Calculated properties

| Crystal | Space group | Case | Method | Remark | Result |
|---|---|---|---|---|---|
| alpha-quartz SiO2 | P3221 | F on O's site, net spin 0 μB at charge +1 and 1 μB at charge 0 | HSE06 | one charge is never the lowest (negative U); one vibration describes it poorly; such values missed their lab check | Huang–Rhys factor S for relaxation in charge state +1 from the geometry of charge state 0 53; energy of the effective phonon mode at charge +1, 1D configuration coordinate for the +1/0 transition 57 meV; energy of the effective phonon mode at charge 0, 1D configuration coordinate for the +1/0 transition 43 meV; emission FWHM at 0 K for hole capture in charge state 0 0.66 eV |
| monoclinic hafnium(IV) oxide | - | Ru dopant on a Hf site (RuHf), net spin 0 μB at charge -2 and 1 μB at charge -3 | r²SCAN | a lower electronic state was found; one charge is never the lowest (negative U); one vibration describes it poorly; from an extrapolated curve; such values missed their lab check | Huang–Rhys factor S for relaxation in charge state -3 from the geometry of charge state -2 74 |
| beta-trisilicon tetranitride | - | N antisite on the Si site (NSi), net spin 0 μB at charge -3 and 1 μB at charge -4, in a metastable form at charge -3 | HISS | a lower electronic state was found; one charge is never the lowest (negative U); the same atoms are lower as another defect; an unsure charge correction; one vibration describes it poorly; from an extrapolated curve; such values missed their lab check | Huang–Rhys factor S for relaxation in charge state -4 from the geometry of charge state -3 74 |